When CsTlAs2F12 (P-1) (-2.4% (001) biaxial strain) is calculated with DFT-PBE, the maximum first-shell bond length around thallium is 3.198 Å and the strain component in the direction normal to (001) is 2.339 %.
When LiTl2Bi3Se6 (C2/m) (+1.5% (010) biaxial strain) is calculated with DFT-PBE, the maximum first-shell bond length around thallium is 3.310 Å and the strain component in the direction normal to (010) is -0.895 %.
When Tl3NbS2Se2 (Fmm2) is calculated with DFT-PBEsol, the maximum first-shell bond length around thallium is 3.930 Å.
We ran DFT-PBEsol on Tl2Ga2SeTe3 (Fmm2) (uniaxial [100] strain of +1.5%) and found that its maximum first-shell bond length around thallium is 3.512 Å and its mean lateral strain ε_lat is -0.408 %.
When TlCu2TaS4 (Ama2) (-1.2% (001) biaxial strain) is calculated with DFT-PBEsol, the maximum first-shell bond length around thallium is 3.151 Å and the strain component in the direction normal to (001) is 0.269 %.
We ran DFT-PBE on Tl2Ba2CuO6 (Cmce) (-2.4% (001) biaxial strain) and found that its maximum first-shell bond length around thallium is 2.085 Å.
When Tl3AsSe3 (R3m) (at 2 GPa) is calculated with DFT (r2SCAN) (remark: doubtful), the maximum first-shell bond length around thallium is 3.947 Å.
We ran DFT-PBE on YTlOSe (Pmm2) (+0.8% (010) biaxial strain) and found that its maximum first-shell bond length around thallium is 3.021 Å and its strain component in the direction normal to (010) is -0.758 %.